Computed values

[DFT (PBE)] hcp thallium, (0001)-oriented surface, 5.6-Å-thick slab: mean nearest-neighbour distance = 3.573 angstrom, slab thickness between the outermost nuclei = 2.899 angstrom, shortest nearest-neighbor distance = 3.573 angstrom
[DFT (PBE)] Sc2CSe in P3m1, (11-20) surface, 3.8 Å film: mean nearest-neighbour distance = 2.358 angstrom, slab thickness between the outermost nuclei = 2.217 angstrom, shortest nearest-neighbor distance = 2.221 angstrom
[DFT (PBE)] HfSiC2 in No. 186, (10-10)-oriented surface, 8.8-Å-thick slab: mean nearest-neighbour distance = 1.945 angstrom, slab thickness between the outermost nuclei = 8.030 angstrom, shortest nearest-neighbor distance = 1.778 angstrom
[DFT (LDA)] zinc silicon nitride in No. 160, (11-20)-oriented surface, 4.5-Å-thick slab: mean nearest-neighbour distance = 1.731 angstrom, slab thickness between the outermost nuclei = 3.532 angstrom, shortest nearest-neighbor distance = 1.632 angstrom
[DFT (r2SCAN)] GeSi2C2Sn in No. 8, (010)-oriented surface, 6.9-Å-thick slab: mean nearest-neighbour distance = 1.965 angstrom, slab thickness between the outermost nuclei = 6.356 angstrom, shortest nearest-neighbor distance = 1.779 angstrom
[PBE+D3(BJ)] AlGaO3 in No. 160, ultrathin sheet, 3L: mean nearest-neighbour distance = 1.841 angstrom, thickness excluding van der Waals radii = 18.19 angstrom, avg. interlayer spacing = 6.883 angstrom
[DFT (PBEsol)] ruthenium diboride, film, in (100) orientation,, thickness ≈ 7 Å, Co substituted for the outermost Ru: mean nearest-neighbour distance = 1.852 angstrom, thickness excluding van der Waals radii = 5.492 angstrom, distance from a substituted site to the nearest host atom in the film = 1.963 angstrom
[DFT (r2SCAN)] AlGaIn3Sb5 in No. 160, (11-20)-oriented surface, 4.5-Å-thick slab: mean nearest-neighbour distance = 2.702 angstrom, slab thickness between the outermost nuclei = 3.058 angstrom, shortest nearest-neighbor distance = 2.603 angstrom
[DFT (PBE)] low cristobalite (silica), (001)-oriented surface, 12.4-Å-thick slab: mean nearest-neighbour distance = 1.604 angstrom, slab thickness between the outermost nuclei = 11.68 angstrom, shortest nearest-neighbor distance = 1.527 angstrom
[DFT (PBEsol)] ordered Zr0.5Hf0.5N in No. 123, (110)-oriented surface, 4.5-Å-thick slab: mean nearest-neighbour distance = 2.198 angstrom, slab thickness between the outermost nuclei = 2.345 angstrom, shortest nearest-neighbor distance = 2.163 angstrom
[DFT (PBEsol)] C11b Cr2Al in I4/mmm, (100) surface, 7.3 Å film (remark: doubtful): mean nearest-neighbour distance = 2.351 angstrom, slab thickness between the outermost nuclei = 6.175 angstrom, shortest nearest-neighbor distance = 2.180 angstrom
[DFT (PBEsol)] TiO2 in Pnma, (001) surface, 18.0 Å film: mean nearest-neighbour distance = 1.833 angstrom, slab thickness between the outermost nuclei = 16.81 angstrom, shortest nearest-neighbor distance = 1.774 angstrom